First-principles data

compound	symmetry	system	method	remark	result	measured
InGa2Al3P6	Cm	-	DFT (PBEsol)	-	lattice parameter a 12.95 Å; b 3.905 Å; unit-cell parameter c 11.06 Å; ρ 3.419 g/cm^3; average nearest-neighbor distance 2.370 Å; β (conventional cell) 115.2 degrees	-
MoTaS3Se	P-6m2	-	LDA (VWN)	doubtful: the average over energy may be far from the value at the Fermi level itself, and can even change the other way	DOS within ~0.4 eV of EF 0.344 states/eV per atom	-
theta-dinickel silicide	P63/mmc	-	DFT (PBE)	doubtful: it includes the strain energy of another functional's geometry	E_form -0.44 eV atom⁻¹	Ni2Si (δ, orthorhombic, Pnma): formation enthalpy = -33.6 kcal/mol
NiPd	R-3m	-	DFT (PBEsol)	-	DOS within ~0.2 eV of EF 1.664 states/eV per atom; average electron speed at the Fermi level 2.820 10⁵ m/s; spin polarisation near the Fermi level -77.74 %; maximum local spin moment 0.866 Bohr magnetons	-
lithium orthotellurate (Li6TeO6)	R-3	+1.2% (0001) biaxial strain	DFT (PBE)	-	perpendicular strain ε⊥ along the (0001) normal -0.996 %	-
ZrPtS4	P2/m	-	DFT-LDA	-	theoretical band-gap energy 0.51 eV	-
Mo2Si5C7	R3m	+1% biaxial strain in the (0001) plane	DFT (PBEsol)	-	mean atomic volume 11.1 Å³ per atom	-
ordered Mg0.25Cd0.5Zn0.25Te	P3m1	-	SevenNet-l3i5 (machine-learned potential)	-	E_form -0.56 eV atom⁻¹	-